DFT results

BiSbS3, sheet | PBE (remark: doubtful) | ionization potential (IP) 6.18 eV
GeSb2Te4, two-dimensional crystal | PBE (remark: doubtful) | ionization potential (IP) 4.58 eV
SnPtSe4, two-dimensional crystal, -1.2% biaxial strain in its plane | PBE | ionization potential (IP) 5.42 eV
GaN, two-dimensional crystal | r2SCAN | ionization potential (IP) 5.54 eV
InGaSe2, two-dimensional crystal | PBEsol | ionization potential (IP) 5.80 eV
PtZrSSe3, two-dimensional crystal | PBEsol (remark: doubtful) | ionization potential (IP) 5.39 eV
MoSSe, two-dimensional crystal | revPBE (remark: doubtful) | ionization potential (IP) 5.92 eV
Ba3SnO4, two-dimensional crystal, +2% uniaxial strain along a shortest lattice vector, other dimensions held | HSE06@PBE (remark: doubtful) | ionization potential (IP) 4.21 eV
Sn2Pt2S4Te3Se, two-dimensional crystal | PBEsol (remark: doubtful) | ionization potential (IP) 4.71 eV
SnPtSe2S2, two-dimensional crystal, +3% biaxial strain in its plane | PBE | ionization potential (IP) 5.66 eV
HfPtSe2Te2, two-dimensional crystal | PBEsol (remark: doubtful) | ionization potential (IP) 4.64 eV
SnO, two-dimensional crystal | r2SCAN | ionization potential (IP) 5.79 eV
GeSe, two-dimensional crystal | PBEsol | ionization potential (IP) 4.31 eV
Ge2SSe, sheet, -1.2% biaxial strain in its plane | PBEsol | ionization potential (IP) 4.20 eV
PtSe2, two-dimensional crystal | PBEsol+SOC | ionization potential (IP) 5.52 eV
SnSeS, two-dimensional crystal | r²SCAN+D3(BJ)-ATM | ionization potential (IP) 6.49 eV